F-doped silicon oxide (SiOF) with 7 at.% F (amorphous Si36F8O68 model), reaction Si-F + HCl → Si-Cl + HF of one molecule with one Si-F bond, at one 1.58 Å bond picked as typical, with the attacked Si bonded to F at 1.58, O at 1.60, O at 1.60 and O at 1.63 Å, and the leaving F to 1 Si, in the product by r2SCAN+rVV10 (remark: the glass is a bond-switching model) → separation between the Si under attack and the incoming molecule's Cl 2.01 Å
organosilicate glass (SiCOH) with one methyl group to each Si (modelled as Si22C22O33H66), reaction Si-CH3 + HCl → Si-Cl + CH4 of one molecule with one Si-CH3 bond, at one 1.85 Å bond picked for a low transition state, with the attacked Si bonded to 2 O and 2 C, and the leaving C to 3 H and 1 Si at angles of 111°, 111° and 113° to the bond, in the product by r2SCAN+rVV10 (remark: the glass is a bond-switching model) → separation between the Si under attack and the incoming molecule's Cl 2.05 Å
hydrogenated amorphous SiC with 42 atomic percent hydrogen (simulated as Si40C44H60), reaction Si-H + HCl → Si-Cl + H2 of one molecule with one Si-H bond, at one 1.48 Å bond picked as typical, with the attacked Si bonded to H at 1.48, C at 1.85, C at 1.87 and C at 1.89 Å, and the leaving H to 1 Si, in the product by r2SCAN+rVV10 (remark: the glass is a bond-switching model) → separation between the Si under attack and the incoming molecule's Cl 2.11 Å
hydrogenated amorphous silicon carbonitride (SiCN:H) with 39% H (modelled as Si36N22C28H54), reaction Si-H + HCl → Si-Cl + H2 of one molecule with one Si-H bond, at one 1.49 Å bond picked as typical, with the attacked Si bonded to 2 H and 2 C, and the leaving H to 1 Si, in the product by r2SCAN+rVV10 (remark: the glass is a bond-switching model) → separation between the Si under attack and the incoming molecule's Cl 2.10 Å